Computed values

crystal; space group; system; theory; remark; result
interstitial hydrogen near the SiO₂/Si(110) heterointerface; -; 4.4 Å deep in the amorphous SiO₂ measured from interface #1, number of bonds: 1 to O for charge +1 e, 1 to Si for charge -1 e; HSE06 hybrid DFT; "one site in one model; one charge is only metastable; its rebonding leaves an atom further out short of a bond; this method missed its lab check"; "transition level above valence band of Si (0/-1) -0.43 eV; transition level below conduction band of Si (0/-1) 1.56 eV; transition level above valence band of amorphous SiO2 (0/-1) 3.11 eV; transition level below conduction band of amorphous SiO2 (0/-1) 4.36 eV"
amorphous indium gallium zinc oxide with an atomic ratio of In:Ga:Zn = 3:2:1; -; "In atom (bonded to 5 O; to 6 O without the defect; 2.30 Å from the defect) at an O vacancy (charge 0; the missing O was bonded to 3 In; nearest metals In at 1.7 Å, In at 2.0 Å, In at 2.3 Å, Ga at 3.0 Å and Ga at 3.5 Å)"; LAK on r2SCAN geometries; "such values missed their lab check, which had only other elements; a learned potential made the glass"; quadrupole coupling C_Q of ¹¹⁵In 218 MHz
InGaZnO4; P2/m; Os on Ga's site, Ga and Zn ordered in rows, charge 0, spin 3/2, about Cs symmetry, nucleus: In with 6 O at 2.14 to 2.24 Å, 3.63 Å from the atom with the most spin, mean of 2 alike; HSE06 hybrid DFT; -; "quadrupole coupling eQVzz/h of ¹¹⁵In 167 MHz; field-gradient asymmetry η 0.70; net spin on the atom (in its Voronoi cell) 0.003 electrons; net s spin on the atom (in its PAW sphere) 0.002 electrons; net p spin on the atom (in its PAW sphere) 0.002 electrons; net d spin on the atom (in its PAW sphere) 0.001 electrons"
BN; -; recoiling N atom, hexagonal BN structure, bonded to 3 B, 192-atom cell at 0 K, at r2SCAN+rVV10's lattice, kicked along [0 -1 1 0.32], 63° from pointing at a bonded neighbour, on a line that passes 1.2 Å from the B atom 2.6 Å ahead, one trajectory after a recoil of 24.8 eV; r2SCAN molecular dynamics; -; "time of the highest potential energy 29.0 fs; distance of the struck atom from its site (at the highest potential energy) 2.79 Å; closest B-B approach in the cell 2.20 Å; closest B-N approach in the cell 1.30 Å; closest N-N approach in the cell 1.44 Å"
HZO; Pc, #7; substitutional Ga impurity at the Hf site next to a substitutional Ti impurity at the Hf site, polar orthorhombic phase, Hf and Zr in alternate (001) planes, charge 0, spin 1/2, about C1 symmetry, nucleus: Hf with 7 O at 2.10 to 2.28 Å, 3.5 Å from the atom with the most spin; r2SCAN on HSE06 geometries; "hardly checked against measurements for such a metal; a lower, rearranged state exists; the isotropic part lacks core polarization"; "isotropic ¹⁷⁷Hf hyperfine coupling a -15.2 MHz; axial ¹⁷⁷Hf hyperfine coupling b (A∥ = a + 2b) 0.34 MHz"
amorphous In-Ga-Zn oxide (In:Ga:Zn = 1:3:6); -; "O atom (bonded to 4 Zn; 2.85 Å from the defect) at interstitial H (charge -1; as H on metal; nearest metals Zn at 1.6 Å, Zn at 1.9 Å, Zn at 2.7 Å, Ga at 2.9 Å and Zn at 3.3 Å)"; HSE06 on r2SCAN geometries; "such values missed their lab check; a learned potential made the glass; usually not the lowest form at this charge; includes a lasting rearrangement of the glass"; quadrupole coupling C_Q of ¹⁷O 3.00 MHz
rutile tin dioxide; -; substitutional Rh impurity at the Sn site, charge 0, spin 1/2, about D2h symmetry, nucleus: Sn with 6 O at 2.06 to 2.07 Å, 3.7 Å from the atom with the most spin, mean of 4 alike; DD-PBE0 on HSE06 geometries; the isotropic part lacks core polarization; "isotropic ¹¹⁹Sn hyperfine coupling a 5.23 MHz; axial ¹¹⁹Sn hyperfine coupling b (A∥ = a + 2b) 0.36 MHz"
pristine monoclinic ZrO₂(1̄11); -; "surface Zr atom (bonded to 6 O and H; 0.9 Å below the adsorbate-free surface's top heavy atom) beside intact adsorbed SiHCl3, areal coverage of 0.75 per square nanometer"; PBEsol ΔSCF on r2SCAN+rVV10 geometries; "its lab check passed, but had no case like this; at best metastable, as a reacted form is lower; less sure for a transition metal in a compound"; core-level Zr 3d5/2 binding-energy shift (relative to the substrate's own line) -0.29 eV
initially clean Nb(110) after adsorption of 26.1 O atoms per nm²; -; removal of one surface atom as Nb(g), in-plane supercell area: 0.92 nm2; rev-vdW-DF2//r2SCAN+rVV10; "not checked against measurements; a rebuilt layer, which a real surface needn't reach; an upper bound"; removal energy (at the easiest site found, with any ligands taken from the surface) 9.40 eV
β-Si3N4(10-10) with 4.5 NH2 and 4.5 NH per nm²; -; band of the symmetric N-H stretch of NH2 bonded to Si (one mode per cell) at the reacting site after the step N-H* + Hf(NMe2)4 → N-Hf(NMe2)3* + HNMe2, 1.3 nm² cell; DFT (PBEsol); "not checked against measurements; the product may have lower forms; rough, from few k-points"; infrared intensity (per cell, summed over both in-plane directions) 27 km/mol
Ir(cod)Cp adsorbed on Ir(211) precovered with 7.7 O per nm²; -; 1.82 nm² cell, cod: 1,5-cyclooctadiene; RPBE//rev-vdW-DF2; the same calculation in rev-vdW-DF2 missed its lab check on clean surfaces; formation energy (against Ir(cod)Cp(g)) -0.12 eV
a single Hf adatom on bare AlN(10-10); -; -; rev-vdW-DF2; "the same calculation in r2SCAN+rVV10 missed its lab check on barriers; the adatom is metastable, as it's lower once it enters or rearranges the surface"; "hopping diffusion barrier in the easiest direction 1.084 eV; hopping diffusion barrier in the second easiest direction 3.220 eV"
the gas-phase dissociative electron attachment e⁻ + VCl3(OtBu) → VCl2(OtBu)⁻ + Cl; -; -; ωB97M-V//ωB97X-D3(BJ); not checked against measurements; thermochemical threshold energy at 0 K 0.85 eV
bare (111) slab of bixbyite-phase In₂O₃; -; "surface In atom (bonded to 5 O, and to F of the adsorbate; 1.0 Å below the adsorbate-free surface's top heavy atom; one of 4 alike) beside reacted NF3 (split into NO (with O from the slab, on O) and 3 × F (on In)), areal coverage of 0.56 per square nanometer"; r2SCAN ΔSCF on r2SCAN+rVV10 geometries; "its lab check passed, but had no case like this; its calibration, in a metal, may not carry over; other products may be lower"; core-level In 3d5/2 binding energy (from the vacuum level of the adsorbate-free surface, calibrated to one measured line) 449.72 eV
amorphous indium gallium zinc oxide with an atomic ratio of In:Ga:Zn = 2:1:3; -; "Zn atom (bonded to 4 O; 3.45 Å from the defect) at interstitial H (charge +1; as a hydroxyl; nearest metals Zn at 2.5 Å, Zn at 2.5 Å, Zn at 2.6 Å, In at 2.7 Å and In at 3.2 Å)"; HSE06 on r2SCAN geometries; "such values missed their lab check; a learned potential made the glass; includes a lasting rearrangement of the glass"; quadrupole coupling C_Q of ⁶⁷Zn 51.9 MHz
cubic yttrium oxide; -; substitutional Al impurity at the Y site next to a substitutional N impurity at the O site, charge +3, C1 symmetry, local vibrational mode: the 2nd highest of 6; RPBE at r2SCAN's lattice; its lab check passed, but had no case like this; harmonic wavenumber 745 cm-1
niobium nitride; Fm3̄m, #225; under uniaxial strain perpendicular to (111), in-plane lattice parameters fixed; r2SCAN meta-GGA; in r2SCAN the structure is unstable, or nearly so, even before it's strained; "volume change (at 1.2% tensile strain) 1.2 %; volume change (at 3% tensile strain) 3.0 %; volume change (at 6% tensile strain) 6.0 %; volume change (at 9% tensile strain) 9.0 %; volume change (at 12% tensile strain) 12.0 %; volume change (at 15% tensile strain) 15.0 %"
bare θ-TaN(0001), ending in Ta; -; "surface Ta atom (bonded to H and 3 N, and to 2 C and S of the adsorbate; 0.1 Å above the adsorbate-free surface's top heavy atom) beside reacted EtSH (split into C2H5 (on Ta), S (on Ta) and H (on Ta)), areal coverage of 1.12 per square nanometer"; r2SCAN ΔSCF on r2SCAN+rVV10 geometries; "its lab check passed, but had no case like this; the surface is metastable, as it has a lower form; its calibration, in a metal, may not carry over; other products may be lower"; core-level Ta 4f7/2 binding energy (from the Fermi level, calibrated to one measured line) 23.23 eV
SiHCl₃* dissociation to SiHCl₂* + Cl* on the (112) face of Si-terminated tetragonal WSi₂ carrying 4.0 N(CH₃)₂ per nm²; -; periodic surface cell of 1.24 square nanometres; harmonic transition-state theory on r2SCAN+rVV10//rev-vdW-DF2; "the same calculation in rev-vdW-DF2 missed its lab check on clean surfaces' barriers; the barrier may be too low, as DFT didn't follow the whole path"; "log10 of the forward rate constant in s⁻¹ (200 °C) 1.8; log10 of the forward rate constant in s⁻¹ (300 °C) 3.8; log10 of the forward rate constant in s⁻¹ (400 °C) 5.2; log10 of the backward rate constant in s⁻¹ (300 °C, per site at unit coverages) -1.9; log10 of the reaction probability per collision from the gas (300 °C, if the layer doesn't block it) -9.1"
first transition state in the aqueous cleavage of the Si-N bond of Si(OSi(OH)3)(OH)2-NHSiH3 (a cluster model of nitride with silica on it) by HF with HCl; -; "3 further explicit waters, etchant at 1 mol/L, its parts already together, associative path; at this point: Si-F forms and H transfer"; ωB97M-V/SMD//B3LYP-D4; -; "Si-N Wiberg bond order (bond to the leaving group) 0.51; intrinsic atomic orbital charge on the central Si 1.90 e; intrinsic atomic orbital charge on the leaving N -0.95 e; Si-F Wiberg bond order (forming bond) 0.18"
O-vacancy–2H complex near the interface of an orthorhombic Hf₀.₅Zr₀.₅O₂(100) layer on amorphous Al₂O₃; -; a-Al₂O₃ side of interface 1, d = 0.0 Å; HSE06 hybrid DFT; "one site in one model; this method missed its lab check"; isotropic Zr-91 hyperfine coupling of the atom with the most spin (charge state -1) 92.9 MHz
disilicon dinitride oxide; Cmc2₁, #36; substitutional Cr impurity at the Si site, charge 0, spin 1, about C1 symmetry, nucleus: Si with 1 O at 1.62 Å and 3 N at 1.71 to 1.73 Å, 3.0 Å from the atom with the most spin; HSE06 hybrid DFT; the isotropic part lacks core polarization; "principal ²⁹Si hyperfine value (smallest in size) -7.95 MHz; principal ²⁹Si hyperfine value (middle in size) -8.12 MHz; principal ²⁹Si hyperfine value (largest in size) -11.3 MHz"
Si(100)-(2×1), with one H on each dimer atom; -; etch step (*Si)2(*SiH)SiBr + Br2(g) → (*Si)2SiBr2 + *SiHBr (Br2 breaking the Si-Si dimer bond), 1.18 nm² cell; HSE06-D3(BJ)//r2SCAN+rVV10; not checked against measurements; adsorption energy before reaction (negative if bound) -0.44 eV
a-SiO₂ (1.4 free OH nm⁻²); -; "etch step (*O)2Si(OH)2 + H2O(g) → (*O)Si(OH)3 + *OH (H2O breaking the Si-O back bond; once the site has reacted with 1 H2O), reacting Si initially has O nearest neighbors at 1.61, 1.62, 1.63 and 1.63 Å and loses its bond to the one at 1.63 Å, 1.45 nm² cell"; RPBE//r2SCAN+rVV10; "r2SCAN+rVV10 missed its lab check on barriers; a higher saddle may lie on the way; one patch of a glass that a learned potential made; one site of one small amorphous model; the surface is metastable, as it has a lower form"; "activation barrier (from the adsorbed state) 1.37 eV; transition-state energy (relative to the separated reactants) 1.21 eV; reverse barrier 1.00 eV"
first transition state in the aqueous cleavage of the Si-N bond of Si(OPO(OH)2)(OH)2-NHSiH3 (a cluster model of nitride in phosphoric acid) by HO2⁻ (keeping its O-O bond); -; "3 further explicit waters, etchant at 1 mol/L, associative path; at this point: Si-O forms and 2 H transfers"; B3LYP-D4/C-PCM; -; "Si-N distance (bond to the leaving group) 1.917 Å; magnitude of the imaginary frequency 569 cm-1; Si-O distance (forming bond) 1.940 Å; angle between the forming bond and the bond to the leaving group 178 degrees"
bare Mo(110) slab; -; "C atom (bonded to H and 2 C, and to Mo of the surface; one of 2 alike) of intact adsorbed CpH, areal coverage of 0.89 per square nanometer"; RPBE ΔSCF on r2SCAN+rVV10 geometries; not checked against measurements; core-level C 1s binding-energy shift (relative to C bonded to H and 2 C in gaseous CpH, C-C 1.35 to 1.46 Å, after adding the adsorbate-free surface's work function) -1.37 eV
gas-phase dissociative attachment (e + Cr(CO)₅(PH₃) → PH₃ + Cr(CO)₅⁻); -; -; B2GP-PLYP-D3(BJ)//ωB97X-D3(BJ); "not checked against measurements; the double hybrid and the other functionals disagree; spin-contaminated"; thermochemical threshold energy at 0 K 0.12 eV
free-standing GeO₂ in the rutile structure (P42/mnm, (100) slab, thickness = 6 cation layers); -; 2×2 slab, coverage of 3 HF per 51 Å² on each face; r2SCAN+rVV10; "the same calculation in HSE06 missed its lab check; sensitive to the arrangement of H; the k-mesh can miss a band edge"; "ionisation energy (from the bulk band edge, face with the higher vacuum level) 8.45 eV; ionisation energy (from the bulk band edge, face with the lower vacuum level) 7.92 eV"
hafnium silicate; I4₁/amd, #141; substitutional N impurity at the O site next to a substitutional Y impurity at the Hf site, charge 0, spin 1, about Cs symmetry, nucleus: O with 1 Si at 1.62 Å, 1 Hf at 2.18 Å and 1 Y at 2.25 Å, 2.67 Å from the atom with the most spin; HSE06 hybrid DFT; -; net p spin on the atom (in its PAW sphere) 0.015 electrons
titanium disilicide; Fddd, #70; freestanding 1.24 nm (111) film, axes labelled so that a is shortest and c longest, 20-layer slab, both surfaces Si-terminated, cut plane 0.28 Å above the next Si layer, 4.4 N atoms/nm² in an ordered overlayer on the upper surface, T = 300 K, transport along [11̄0]; PBEsol on rescaled r2SCAN geometries; "not checked against measurements; for the clean film: partly reconstructed from the ideal cut"; ratio to the clean film's ballistic conductance (along the same crystal direction) 0.859
amorphous ternary oxide containing indium and zinc in a mole ratio of 2 to 1; -; "In atom (bonded to 4 O; to 5 O without the defect; 2.78 Å from the defect) at an O vacancy (charge +2; the missing O was bonded to 3 In and 1 Zn; nearest metals In at 2.3 Å, Zn at 2.4 Å, In at 2.7 Å, In at 2.8 Å and In at 3.0 Å)"; HSE06 on r2SCAN geometries; "such values missed their lab check, which had only other elements; a learned potential made the glass; includes a lasting rearrangement of the glass"; quadrupole coupling C_Q of ¹¹⁵In -281 MHz
Co at the Mo/TiN coincidence phase boundary, (110) plane of Mo against the N-terminated (111) plane of TiN; -; one solute per 0.98 nm² of interface, lattice-matched at 14:13 surface cells with a 0.8° twist, mismatch strain of 0.2% and -2.7% taken up by TiN; DFT (PBEsol); "the same calculation in r2SCAN missed its lab check; an idealized interface, with no sites tried inside the TiN; the fracture surfaces are metastable"; Rice-Wang change in the work of separation per solute atom (negative if embrittling) (solute on the TiN fracture surface) -1.15 eV